| Crystal | System | Theory | Remark | Lower limit of log10 of the uptake rate on TiN(100) over that on SiO2 at 150 °C | Lower limit of log10 of the uptake rate on TiN(100) over that on SiO2 at 250 °C | log10(r_TiN(100)/r_SiO2) upper bound (150 °C) | log10(r_TiN(100)/r_SiO2) upper bound (250 °C) |
|---|---|---|---|---|---|---|---|
| bare TiN(100) versus amorphous SiO2 with 4.1 OH per nm² | initial uptake of bis(cyclopentadienyl)dihydridomolybdenum after the inhibitor aniline (100 Pa; a full layer wherever it stays), precursor at 10 Pa | transition-state theory on r2SCAN+rVV10 (no better than guessing on published processes) | this method missed its lab check on sticking probabilities; first steps on ideal surfaces, not a film's selectivity; one patch of a glass that a learned potential made; the limits are for a further step that takes 1 s or no time; the slab has a lower form; this approach missed its lab check on selectivity; uptake on SiO2 may be too high; uptake on TiN(100) is rough | -52.4 | -38.6 | -44.9 | -36.4 |